{"formula": "Hf2ZrPt3Al3", "sg": "Amm2", "xc": "r2SCAN meta-GGA", "remark": "doubtful: the cells may differ in a second way, such as a distortion that only some of them made, so their differences needn't come from the stated change", "average distance from each atom to its closest neighbor [Å]": 2.653, "cell parameter a [Å]": 3.986, "b-axis lattice constant [Å]": 11.73, "c-axis lattice parameter [Å]": 6.715, "average nearest-neighbor distance around Hf (CN = 11) [Å]": 2.982}
{"formula": "Rh2ZnIn5", "sg": "P42/m", "case": "(001) slab, 7.1 Å thick film", "xc": "r²SCAN+rVV10", "density of states within about 0.2 eV of the Fermi energy [states/eV per atom]": 0.476}
{"formula": "Ag2SnTe3", "sg": "Cmc21", "case": "(110) slab, 20.2 Å thick film", "xc": "GAM", "ionization energy [eV]": 4.86}
{"formula": "Y2Cu6Al", "sg": "P-3m1", "case": "(11-20) slab, 10.7 Å thick film", "xc": "HSE06 hybrid DFT", "work function φ [eV]": 4.10}
{"formula": "SrYAu2Zn2", "sg": "C2/m", "xc": "r2SCAN meta-GGA", "bulk modulus B [GPa]": 65}
{"formula": "BaOsCoO6", "sg": "P312", "case": "(11-20) slab, 5.1 Å thick film", "xc": "HSE06 hybrid DFT", "specific surface energy [J m⁻²]": 0.27}
{"formula": "Ba2UMnO6", "sg": "Fm-3m", "case": "neutral missing Mn atom (V_Mn), 40-atom supercell", "xc": "GGA-PBEsol", "total spin moment per cell [Bohr magnetons]": 13, "largest local spin magnetic moment μ_spin [Bohr magnetons]": 3.079}
{"formula": "Cs4RuO4", "sg": "C2/m", "case": "(010) slab, 13.2 Å thick film", "xc": "DFT-LDA", "E_vac − E_CBM [eV]": 2.42}
{"formula": "Cd6Se5Te", "sg": "Pmm2", "case": "neutral O interstitial, 24-atom cell, from the pure elements", "xc": "optB86b-vdW", "remark": "doubtful: it includes the strain energy of another functional's geometry", "E_form [eV]": -0.27}
{"formula": "MgF2", "case": "(110)-cut slab, ~10 Å thick, outermost F replaced by Br", "xc": "DFT-LDA", "E_vac − E_CBM [eV]": 4.12}
{"formula": "Mg3BN3", "sg": "P63/mmc", "case": "Er atom occupying a Mg lattice site (Er_Mg) (4-fold site), substitution level 1/24", "xc": "GGA-PBEsol", "calculated maximum bandgap in the neighbourhood of the Fermi energy [eV]": 0.735, "calculated energy separation between the highest filled and lowest empty states [eV]": 0.000}
{"formula": "RhPd3", "sg": "I4/mmm", "xc": "HSE12s", "density of states within about 0.2 eV of the Fermi energy [states/eV per atom]": 0.630, "spin polarisation of the electronic states near the Fermi level [%]": -76.05, "largest local spin magnetic moment μ_spin [Bohr magnetons]": 1.645}